Simulation summary

crystal	space group	case	theory	remark	result
ordered Sn0.75Ge1.25O3	R-3	nitrogen incorporated on the oxygen sublattice	the study of a defect (r2SCAN+rVV10, against HSE06's band edges, with one trapped carrier's self-interaction removed)	-	defect's formation energy in mid-gap, under the growth that favours it 1.27 eV
half-Heusler IrHfSb	-	-	HSE06	-	calculated band gap 1.77 eV
SnAl4Sb2Te	I-4	-	G0W0 with spin-orbit coupling	-	calculated band gap 1.48 eV
Cu3Al7O12	P-31m	-	r²SCAN	-	density 4.55 g/cm³; energy above competing phases 64 meV/atom; cohesive energy 5.91 eV/atom
rocksalt HfN	Fm-3m	(100) slab	r²SCAN	on (100), O next to Hf, H to Hf and N	barrier to splitting adsorbed H2O in r2SCAN 0.41 eV; transition-state energy for splitting H2O in r2SCAN -0.43 eV
beta-Nb2N	-	(10-11) slab	r²SCAN	-	surface energy 2.72 J/m2
tetragonal zircon VBiO4	-	(100) slab	r²SCAN	-	ionization energy 7.67 eV
scandium gallium oxide ScGaO3	C2/m	-	HSE06	-	complexity factor of the electrons in HSE06 1; electron mass in HSE06, in the lightest direction 0.39 mₑ; electron mass in HSE06, in the heaviest direction 0.55 mₑ; least vertical distance from the electrons' band to the next, near its edge, in HSE06 0.69 eV; assured complexity factor of the electrons in HSE06 1; assured density-of-states mass of the electrons in HSE06 0.45 mₑ